Simulation summary

SiCl3CH3 adsorbed on Ru(0001) by rev-vdW-DF2 (remark: this method missed its lab check on binding energies) -> harmonic free energy of adsorption at 10 Pa (200 °C) 0.56 eV, harmonic free energy of adsorption at 10 Pa (300 °C) 0.80 eV, harmonic free energy of adsorption at 10 Pa (400 °C) 1.04 eV
AlCpI2 adsorbed on Al/Co-terminated CoAl(110) by r2SCAN+rVV10//rev-vdW-DF2 (remark: the same calculation in rev-vdW-DF2 missed its lab check on binding energies; a bond is so stretched that an adsorbate may be little more than its pieces; close to its periodic image, so may depend on the cell's size; the slab's lower magnetic state isn't used) -> harmonic free energy of adsorption at 10 Pa (200 °C) -3.21 eV, harmonic free energy of adsorption at 10 Pa (300 °C) -2.89 eV, harmonic free energy of adsorption at 10 Pa (400 °C) -2.57 eV